DFT results

Calculations on monoclinic Pt6CdAg3 (Pm, No. 6) with WC yield a density of states within about 0.2 eV of the Fermi level of 0.641 states/eV per atom.

With WC, we obtain for tetragonal ZrIn2Ga (I4/mmm, No. 139) a density of states within about 0.2 eV of the Fermi level of 0.303 states/eV per atom and a mean Fermi velocity of 7.226 10⁵ m/s.

With r2SCAN, we obtain for tetragonal RhPd (P4/mmm, No. 123) a density of states within about 0.2 eV of the Fermi level of 1.633 states/eV per atom, a mean Fermi velocity of 3.618 10⁵ m/s, a Drude plasma energy (mean over directions) of 7.903 eV, a Drude plasma energy (in the basal plane) of 7.894 eV, a Drude plasma energy (along c) of 7.921 eV and a resistivity times mean free path, ρλ (mean over directions) of 4.120 10⁻¹⁶ Ω m².

Calculations on BaPt4In (F-43m) with MS-PBEl yield a density of states within about 0.2 eV of the Fermi level of 0.303 states/eV per atom.

Calculations on CaCd3 (Pm-3m) with PBEsol+D3(BJ) yield a density of states within about 0.2 eV of the Fermi level of 0.545 states/eV per atom and a mean Fermi velocity of 8.053 10⁵ m/s.

With HSE06, we obtain for orthorhombic SnBi3 (Pmm2, No. 25) a density of states within about 0.2 eV of the Fermi level of 0.430 states/eV per atom.

With HISS, we obtain for tetragonal CeC2 (I4/mmm, No. 139) a density of states within about 0.2 eV of the Fermi level of 0.492 states/eV per atom and a mean Fermi velocity of 4.776 10⁵ m/s.

With rMS-RPBEl, we obtain for orthorhombic TaTiN2 (Pmn2_1, No. 31) a density of states within about 0.2 eV of the Fermi level of 0.503 states/eV per atom.

Calculations on Ti2ZnN MAX phase (+2.4% uniaxial strain along [1-100], other dimensions held) with MS0 yield a density of states within about 0.2 eV of the Fermi level of 0.443 states/eV per atom.

With r2SCAN+SOC, we obtain for cubic Cr3Si (Fm-3m, No. 225) (remark: doubtful) a density of states within about 0.2 eV of the Fermi level of 0.666 states/eV per atom, a largest spin moment on one atom of 2.199 μB and a largest orbital moment on one atom, in size of 0.014 μB.

With OFR2, we obtain for tetragonal SrIr2Si2 (I4/mmm, No. 139) a density of states within about 0.2 eV of the Fermi level of 0.262 states/eV per atom.

Calculations on tetragonal Mg4CuGa (I422, No. 97) with r2SCAN yield a density of states within about 0.2 eV of the Fermi level of 0.360 states/eV per atom, a Drude plasma energy (mean over directions) of 6.378 eV, a Drude plasma energy (in the basal plane) of 6.373 eV, a Drude plasma energy (along c) of 6.389 eV, a resistivity times mean free path, ρλ (mean over directions) of 11.59 10⁻¹⁶ Ω m² and a resistivity times mean free path, ρλ (in the basal plane) of 11.24 10⁻¹⁶ Ω m².